First-principles data

compound  symmetry  functional  result
C10H16Cl5Cu3N4Se2  C2/c, no. 15  r2SCAN+rVV10  density-of-states mass of conduction electrons 5.1 mₑ; CB effective density of states at 300 K 2.9e+20 cm^-3; energy offset of the second conduction band from the first 0.13 eV; m_h* 2.7 mₑ; hole density-of-states effective mass 6.4 mₑ; effective density of states in the valence band at 300 K 4e+20 cm^-3
BiNiB3O7  Aem2  r2SCAN+U  density-of-states mass of conduction electrons 0.73 mₑ; CB effective density of states at 300 K 1.6e+19 cm^-3; energy distance to the next-lowest conduction band with the same spin orientation 1.00 eV; m_h* 7.4 mₑ; hole density-of-states effective mass 8.9 mₑ; effective density of states in the valence band at 300 K 6.6e+20 cm^-3
Pu2UTl2S6  C2/m, no. 12  r2SCAN+rVV10  density-of-states mass of conduction electrons 5.3 mₑ; CB effective density of states at 300 K 3.1e+20 cm^-3; energy distance to the next-lowest conduction band with the same spin orientation 0.00 eV; energy separation to the opposite-spin conduction band minimum 0.77 eV; m_h* 1.7 mₑ; hole density-of-states effective mass 2.3 mₑ
perovskite RuPrO3  -  DFT (r2SCAN)  density-of-states mass of conduction electrons 4.3 mₑ; CB effective density of states at 300 K 2.3e+20 cm^-3; energy distance to the next-lowest conduction band with the same spin orientation 0.00 eV; m_h* 2.5 mₑ; hole density-of-states effective mass 8.9 mₑ; effective density of states in the valence band at 300 K 6.6e+20 cm^-3
SrHgAl2Br8  R-3  r2SCAN+rVV10  density-of-states mass of conduction electrons 0.63 mₑ; CB effective density of states at 300 K 1.3e+19 cm^-3; energy offset of the second conduction band from the first 0.70 eV; m_h* 9.1 mₑ; hole density-of-states effective mass 14 mₑ; effective density of states in the valence band at 300 K 1.3e+21 cm^-3
C9H11NO5  P21  r2SCAN+rVV10  density-of-states mass of conduction electrons 7.7 mₑ; CB effective density of states at 300 K 5.4e+20 cm^-3; energy offset of the second conduction band from the first 0.02 eV; m_h* 4.1 mₑ; hole density-of-states effective mass 4.2 mₑ; effective density of states in the valence band at 300 K 2.2e+20 cm^-3
Np2SrRb2O7  I4/mmm, no. 139  DFT (r2SCAN)  density-of-states mass of conduction electrons 5.3 mₑ; CB effective density of states at 300 K 3e+20 cm^-3; energy distance to the next-lowest conduction band with the same spin orientation 0.00 eV; m_h* 3.0 mₑ; hole density-of-states effective mass 3.6 mₑ; effective density of states in the valence band at 300 K 1.7e+20 cm^-3
NH4AuWSe4  I-4  r2SCAN+rVV10  density-of-states mass of conduction electrons 2.7 mₑ; CB effective density of states at 300 K 1.1e+20 cm^-3; energy offset of the second conduction band from the first 0.27 eV; m_h* 1.5 mₑ; hole density-of-states effective mass 6.5 mₑ; effective density of states in the valence band at 300 K 4.1e+20 cm^-3